Computed values

Q: What does r2SCAN meta-GGA give for a (010) film of Hf3Pt2PdZnIn2 (about 13 Å thick ({10-10} on the underlying hexagonal axes), with Al for the outermost In)?
A: The work function is 4.2 eV.

Task: estimate the DFT (PBEsol) result for the (110) surface of MgTiIrAl (F-43m) (8.8 Å film).
Answer: work function 4.0 eV

Q: What does DFT (PBEsol) give for the WPd2Ag(110) surface (P4/mmm) (film thickness 5.9 Å)?
A: The work function is 4.7 eV.

Q: What does rMS-RPBEl give for the (110) surface of MgPdAuZn (F-43m) (6.6 Å film)?
A: The work function is 4.2 eV.

Task: estimate the optB88-vdW result for the Mo2RuCu(110) surface (P4mm) (film thickness 4.5 Å).
Answer: work function 4.4 eV

Q: What does optPBE-vdW give for a film with its surfaces parallel to the (100) planes of Pt4Ni5 (film thickness ~8 Å, {110}-oriented with respect to the parent cubic axes, Cu in place of the outermost Ni)?
A: The work function is 5.1 eV.

Q: What does r2SCAN+D3(BJ) give for the ZrRhCuIn(110) surface (F-43m) (film thickness 4.5 Å)?
A: The work function is 4.0 eV.

Task: estimate the DFT (PBEsol) result for the ScZrInGa(110) surface (P4mm) (film thickness 4.3 Å).
Answer: work function 3.7 eV

Task: estimate the r2SCAN meta-GGA result for a (001) film of YAl (about 11 Å thick, with Si for the outermost Al).
Answer: work function 2.9 eV

Q: What does HSE06 hybrid DFT give for the Mg2LaY2(001) surface (Cmcm) (film thickness 5.5 Å)?
A: The work function is 3.3 eV.

Task: estimate the EV93 result for a (001) film of MgZr (about 10 Å thick ({100} on the underlying cubic axes), with Cd for the outermost Mg).
Answer: work function 3.1 eV

Q: What does DFT (PBEsol) give for the La2SbTe3(100) surface (P4/nmm) (film thickness 6.6 Å)?
A: The work function is 4.1 eV.

Q: What does r2SCAN meta-GGA give for the (0001) surface of TaMo6 (R-3m) (12.7 Å film)?
A: The work function is 4.0 eV.

Q: What does DFT-LDA give for the (110) surface of TaPd2Cu (P4/mmm) (6.0 Å film)?
A: The work function is 4.9 eV.

Q: What does DFT (PBEsol) give for a film with its surfaces parallel to the (101) planes of V2Fe3Al (slab thickness ca. 11 Å, Miller indices {310} referred to the underlying cubic lattice)?
A: The work function is 3.9 eV.

Task: estimate the HSE06 hybrid DFT result for the Mg3La4Sc(110) surface (P4/mmm) (film thickness 13.7 Å) (remark: doubtful: the cells may differ in a second way, such as a distortion that only some of them made, so their differences needn't come from the stated change).
Answer: work function 3.0 eV

Q: What does optB86b-vdW+SOC give for the Y3Fe2B2N3(100) surface (I4/mmm) (film thickness 3.4 Å)?
A: The work function is 3.2 eV.

Q: What does DFT (PBEsol) give for the SrCa3Zn(010) surface (Cm) (film thickness 6.2 Å)?
A: The work function is 2.8 eV.

Q: What does HISS give for a (110) film of ScAuAg (about 7 Å thick, with Cd for the outermost Ag)?
A: The work function is 4.4 eV.

Task: estimate the r2SCAN+rVV10 result for the alpha-Sr2VO4(100) surface (film thickness 3.8 Å).
Answer: work function 1.9 eV

Task: estimate the DFT (PBEsol) result for the Hf2ZrRhAu2Al3(010) surface (Amm2) (film thickness 17.4 Å).
Answer: work function 3.8 eV

Task: estimate the DFT (PBEsol) result for the ZrTiGe(001) surface (I4/mmm) (film thickness 7.4 Å).
Answer: work function 3.3 eV

Q: What does r2SCAN meta-GGA give for the ZrCuGeAs(100) surface (P4/nmm) (film thickness 3.7 Å) (remark: doubtful)?
A: The work function is 4.7 eV.

Task: estimate the HSE03 result for the (010) surface of Sc3Mn2PdGe3 (Amm2) (11.3 Å film) (remark: not the ground state; doubtful).
Answer: work function 3.5 eV